{"compound": "wurtzite AlN", "space_group": "P63mc", "system": "B on Al's site next to Hf on Al's site, charge 0, spin 1/2, about C1 symmetry, nucleus: Al with 4 N at 1.85 to 1.90 Å, 3.26 Å from the atom with the most spin", "method": "DD-PBE0 on HSE06 geometries", "quadrupole coupling eQVzz/h of ²⁷Al [MHz]": 2.48, "net spin on the atom (in its Voronoi cell) [electrons]": 0.013}
{"compound": "alpha-aluminum oxide", "system": "substitutional silver on the aluminum site, charge 0, spin 1, about C3 symmetry, nucleus: Al with 6 O at 1.85 to 1.97 Å, 2.84 Å from the atom with the most spin, mean of 3 alike", "method": "r²SCAN on HSE06 geometries", "quadrupole coupling eQVzz/h of ²⁷Al [MHz]": -1.82, "net spin on the atom (in its Voronoi cell) [electrons]": -0.004}